| compound | case | functional | remark | quadrupole coupling C_Q of ¹⁷O [MHz] |
|---|---|---|---|---|
| InGaZnO₄ (amorphous, low density, 5.53 g/cm³) | O atom (bonded to 1 In, 1 Ga and 1 Zn; 3.54 Å from the defect) at interstitial H (charge -1; as H on metal; nearest metals In at 1.7 Å, Zn at 2.7 Å, In at 2.7 Å, Zn at 3.9 Å and Ga at 3.9 Å) | LAK on r2SCAN geometries | such values missed their lab check; a learned potential made the glass; usually not the lowest form at this charge; includes a lasting rearrangement of the glass | 4.43 |